{"compound": "AuSrO2", "space_group": "C2/m", "method": "hybrid DFT (HSE06)", "CBM effective mass [m₀]": 0.54}
{"compound": "Cu2CaGeS4", "space_group": "I-42m", "method": "RS-DDH", "photon energy at which the absorption coefficient reaches 10 μm⁻¹ [eV]": 3.033, "reflectivity at 589 nm [%]": 21.01, "n at 589 nm": 2.692, "589 nm extinction coefficient": 0.000, "n at 193 nm": 2.164, "193 nm extinction coefficient": 1.208}
{"compound": "CaSrNaKI6", "space_group": "R3", "method": "DFT-PBEsol", "average volume per atom [Å^3/atom]": 42.4}
{"compound": "Au4TaMg3", "space_group": "P4/mmm", "method": "PBEsol+SOC", "N(E) within ~0.2 eV of EF [states/eV per atom]": 0.398}
{"compound": "SnH3Cl", "space_group": "Cmc21", "system": "at 1 GPa", "method": "DFT (LDA)", "CBM effective mass [m₀]": 0.43}
{"compound": "RuCrTe", "space_group": "Cmcm", "system": "at 4 GPa", "method": "vdW-DF3-opt1", "theoretical band gap [eV]": 0.00}
{"compound": "MgC4O4", "space_group": "I41/amd", "method": "MS0", "remark": "doubtful: it includes the strain energy of another functional's geometry", "ΔEf [eV atom⁻¹]": -1.02}
{"compound": "TaLaBa2O6", "space_group": "P21/c", "system": "+2.4% equibiaxial strain in (010)", "method": "hybrid DFT (HSE06)", "longest La–neighbour distance in the first coordination sphere [Å]": 2.456, "strain along the (010) plane normal [%]": -2.104}
{"compound": "Mg3Cd3TeS3Se2", "space_group": "Cm", "method": "SevenNet-l3i5 (machine-learned potential)", "incompressibility [GPa]": 46}
{"compound": "B1 MgS", "method": "GW (G₀W₀@PBE)", "theoretical direct gap Eg,dir [eV]": 5.180}
{"compound": "W3VS4Te4", "space_group": "P3m1", "method": "DFT (LDA)", "N(E) within ~0.4 eV of EF [states/eV per atom]": 0.476, "spin polarization near EF [%]": -1.02}
{"compound": "Se", "space_group": "C2/c", "method": "r2SCAN+D3(BJ)", "mean distance between the selenium site and the 2 closest atoms [Å]": 2.353}